Simulation summary

When Mn2Hf3Si4 [C2/m] (+0.75% equibiaxial strain in (001)) is calculated with DFT-r2SCAN, the lattice constant a is 9.714 Å, the lattice constant b is 4.012 Å, the lattice constant c is 7.487 Å, the density is 9.168 g/cm³, the mean distance to the nearest neighbour is 2.418 Å and the shortest distance from Mn to its first shell of neighbours is 2.255 Å.
We ran DFT (LDA) on ZrTaC2 [P-3m1] and found that its density of states within about 0.4 eV of the Fermi level is 0.256 states/eV per atom.
We ran DFT-r2SCAN on TiPdAu6 [C2/m] (uniaxial strain ∥ [100]: +2%) and found that its density of states within about 0.2 eV of the Fermi level is 0.573 states/eV per atom, its energy relative to the unstrained cell is 1.627 meV/atom and its uniaxial stress, positive in tension is 1.431 GPa.
When GaLuO3 [Cmcm] is calculated with SevenNet-0 (machine-learned potential), the bulk modulus is 183 GPa.
We ran mBJ on zinc-blende BeTe (+0.8% equibiaxial strain in (111)) and found that its hole mass (harmonic mean over directions) is 0.342 m_e.
When PdNi5B2 [Immm] is calculated with DFT-PBEsol, the formation energy is -0.2 eV/atom.
We ran SCAN+rVV10 on Sn2HgS3 [I4/mmm] and found that its density of states within about 0.2 eV of the Fermi level is 0.276 states/eV per atom.
We ran DFT-r2SCAN on Li3Cu3P2S8 [P1] and found that its calculated smallest direct gap is 2.095 eV.
When Au8AgPb2 [C2/m] is calculated with OFR2, the density of states within about 0.4 eV of the Fermi level is 0.324 states/eV per atom.
We ran DFT-PBEsol on HoPo [I4/mmm] (ε_biax = +3% in the (001) plane, all other strains zero) and found that its magnetic moment is 0.0 μB/atom.
When BaZrN2 [R-3m] is calculated with DFT-PBEsol, the elastic constant C13 is 73.73 GPa, the elastic constant C33 is 352.8 GPa, the elastic constant C44 is 78.29 GPa, the Poisson's ratio (Hill average) is 0.241, the longitudinal speed of sound in a polycrystal is 6.319 km/s and the transverse speed of sound in a polycrystal is 3.690 km/s.
We ran DFT-HSE06 on Pb2TaO4 [I4/mmm] and found that its lowest optical phonon at the zone centre (negative if imaginary) is -67.24 cm⁻¹.
We ran SG4 on In7N2P5 [I-4m2] and found that its formation energy is 0.0 eV/atom.
We ran DFT-r2SCAN on Al3ScO6 [R-3] and found that its volume is 10 Å³/atom.
When wurtzite MgTe (under +3.6% shear between [1-100] and [11-20]) is calculated with DFT-HSE06, the electron effective mass is 0.18 m_e.
We ran r2SCAN+rVV10 on W3Se2Te4 [P3m1] (+1.6% strain along the [1-100] axis, no transverse cell relaxation) and found that its hole mass (harmonic mean over directions) is 0.611 m_e, its energy relative to the unstrained cell is 2.860 meV/atom and its uniaxial stress, positive in tension is 2.334 GPa.